Calculated properties

Formula, Symmetry, Method, Magnetic moment [μB/atom]
Hf2Co4P3 (hafnium cobalt phosphide), "P-62m, no. 189", r²SCAN, 0.06
Sc2CoAgC, P4/mmm, r²SCAN, 0.00
NaAg2PuBr6 (sodium silver plutonium bromide), "R-3, no. 148", r2SCAN+rVV10, 0.50
Ti3Fe2Pd intermetallic, "P4/mmm, no. 123", r²SCAN, 0.00
AgPb5Cl12 (silver lead chloride), "C2/m, no. 12", r2SCAN+rVV10, 0.00
CaWF5 (calcium tungsten fluoride), "C2/c, no. 15", r2SCAN+U, 0.00
MnTe2S6, "C2/m, no. 12", r2SCAN+rVV10, 0.00
La12Fe5C15 (lanthanum iron carbide), "P-62m, no. 189", r²SCAN, 0.00
CsEuO2 (cesium europium oxide), "P63/mmc, no. 194", r²SCAN, 1.50
Ca3Fe2Sn7, Cmmm, r²SCAN, 0.00
Li3Cr2(CO3)2(PO4)2, "P1, no. 1", r2SCAN+U, 0.22
Ca3YMn3O3(BO3)4, "Pm, no. 6", r2SCAN+U, 0.46